Q: What does LDA give for CdHgMgZnSe4 (space group Aem2, #39) (remark: doubtful: it includes the strain energy of another functional's geometry)?
A: The enthalpy of mixing ΔH_mix from the Pmm2 end members CdHgZn2Se4 and CdHgMg2Se4 is -0.220 meV per atom.